{"formula": "ferroelectric o-phase (Pca21) Hf0.5Zr0.5O2 (001) layer between two grounded W (110) contacts", "case": "8 cation planes thick, ordered alloy, bcc W strained to fit the film, abrupt single-domain model, polarization counted from cubic fluorite, with Ta in place of the metal of the electrode's first plane at its top interface, polarized away from the top interface, at the interface that the polarization points toward", "xc": "r2SCAN+rVV10", "remark": "not checked against measurements", "areal density of O(film)–W(electrode) contacts [per nm²]": 8.8, "length of the shortest contact between oxygen in the film and tungsten in the electrode [Å]": 2.03, "average O(film)–W(electrode) bond length [Å]": 2.10, "areal density of Zr(film)–W(electrode) contacts [per nm²]": 15.1, "length of the shortest contact between zirconium in the film and tungsten in the electrode [Å]": 2.81, "average Zr(film)–W(electrode) bond length [Å]": 3.25}